First-principles data

compound  symmetry  system  functional  remark  result  lab value
Ge1 Hf1 Ta1  P4/nmm  at p = 2.5 GPa  PBEsol  -  density of states within about 0.2 eV of the Fermi level 0.349 states/eV per atom  -
C10H6Cl2N2S2  P-1  at 3 GPa  SCAN+rVV10  -  electron effective mass 0.77 electron masses  -
S3 Y2  Fddd  +2% biaxial strain parallel to (001)  r2SCAN  -  calculated smallest direct gap 2.296 eV  unstrained S3 Y2 (monoclinic, P21/m): band gap 2.58 eV
C2 Hf3 S2 Ti1  P$\bar{3}$m1  P$\bar{3}$m1 ordering, 20% unlike pairs  LDA  -  density of states within about 0.4 eV of the Fermi level 0.237 states/eV per atom  -
Cd1 Mg1 O6 Zn4  Cm  -  r2SCAN  -  electron effective mass 0.21 electron masses  -
ordered SrSe$_{0.25}$Te$_{0.75}$  Cmmm  -  r2SCAN  doubtful  electron effective mass 0.36 electron masses  -
Al2 Co1 Dy1  Cmcm  -  MACE-MPA-0 (machine-learned potential)  -  bulk modulus 82 GPa  -
LiNbO3-type ZnTiO$_{3}$  -  -  r2SCAN  -  volume 10.3 Å³ per atom  -
Ge1 Ru1 Ta1  P$\bar{6}$m2  -  PBEsol  -  bulk modulus 239 GPa  -
Hf1 O10 V2 W1  P4  -  PBEsol  -  formation energy -2.48 eV per atom  -
SrCu3Ge4O12  Im-3  -  PBEsol  -  shear modulus (Hill average) 124.1 GPa; Young's modulus (Hill average) 311.3 GPa; elastic constant C12 123.8 GPa; elastic constant C44 119.8 GPa; largest spin moment on one atom 0.595 μB; transverse speed of sound in a polycrystal 4.352 km/s  -
Mg5 Se4 Sn1 Te2  P3m1  -  r2SCAN  -  electron effective mass 0.91 electron masses  -
Co2 Ge2 Ni1 Ru1  P3m1  -  PBEsol  -  density of states within about 0.2 eV of the Fermi level 0.771 states/eV per atom; spin polarisation near the Fermi level -20.40 %; largest spin moment on one atom 0.463 μB; magnetocrystalline anisotropy (positive for an easy axis) -0.005 meV/atom; magnetocrystalline anisotropy per volume (positive for an easy axis) -0.072 MJ/m³; orbital moment of the most magnetic element 0.008 μB  -
Fe5CoRh2  I4/mmm  -  PBEsol  -  lattice constant a 5.783 Å; lattice constant c 5.809 Å; density 9.300 g/cm³; mean distance to the nearest neighbour 2.508 Å; shortest distance from Fe to its first shell of neighbours 2.508 Å; longest distance from Fe to its first shell of neighbours 2.508 Å  -
La4 P1 S1 Te2  P2/m  -  PBEsol  -  calculated band gap 0.00 eV  -
ordered In$_{0.75}$Al$_{0.25}$Sb  Pc  -  PET-OMat-S (machine-learned potential)  -  energy relative to the I-42m order 2.995 meV/atom  -
Au2 Bi1 Cs4 P1  Amm2  -  PBEsol  -  volume 38.2 Å³ per atom  -
Ga6Al2P5Sb3  R3m  +1.6% biaxial strain in the (11-20) plane  r2SCAN  -  calculated band gap 0.00 eV  -
ordered YTe$_{0.5}$S$_{0.5}$  R3m  -  SCAN  doubtful: it includes the strain energy of another functional's geometry  formation energy -1.94 eV per atom  -
Hf5AlRh4  P4/mmm  at 3 GPa  r2SCAN  -  lattice constant a 3.331 Å; lattice constant c 15.39 Å; density 12.94 g/cm³; mean distance to the nearest neighbour 2.799 Å; shortest distance from Al to its first shell of neighbours 2.858 Å; longest distance from Al to its first shell of neighbours 3.331 Å  -
As3 Cd1 In2 P1 Sn1  Cm  Cm ordering, 50% unlike pairs  HSE06  -  calculated band gap 0.32 eV  -
Co1 Ga8 Pt1  Cmmm  lattice parameters set to CoPtSn$_{8}$ values  N12  -  density of states within about 0.2 eV of the Fermi level 0.628 states/eV per atom  -
Mn1 Pt2 Sb1  I4/mmm  -  SevenNet-0 (machine-learned potential)  doubtful: it relaxed to a cell whose proportions differ from the given one's by over 8%  volume 16.9 Å³ per atom  -
Ac2NOCl  P3m1  -  PBEsol+U  -  calculated band gap 1.68 eV  -
Co7 Pt1  P$\bar{6}$m2  -  r2SCAN  -  volume 11.4 Å³ per atom  -
CdY2Cu2  P4/mbm  -  HSE03  -  calculated band gap 0.00 eV  -
ordered Si$_{0.5}$Ge$_{0.5}$S$_{2}$  C2  -  PBEsol+D3  doubtful: it includes the strain energy of another functional's geometry  energy relative to the I-4 order 3.814 meV/atom  -
B1 C3 V3  Imm2  -  BEEF-vdW  -  volume 8.0 Å³ per atom  -
Bi2 O4 Zn1  C2/m  -  HSE06  -  mean distance from the Zn site to its 6 nearest neighbours 2.414 Å  -
B1 Cl5 Ge1 H3 N1 Si1  P2$_{1}$/m  at p = 1 GPa  PET-OMAD-S+D3(BJ) (machine-learned potential)  -  volume 17.3 Å³ per atom  -
Ta2MoSi2C5  P3m1  -  HSE06  -  density of states within about 0.4 eV of the Fermi level 0.284 states/eV per atom  -
Ge2 N4 Si1  I$\bar{4}$2d  uniaxial strain ∥ [001]: +2%, transverse dimensions constant  HSE06  -  calculated smallest direct gap 4.253 eV; median energy of the optical transitions 10.53 eV; uniaxial stress, positive in tension 6.773 GPa  -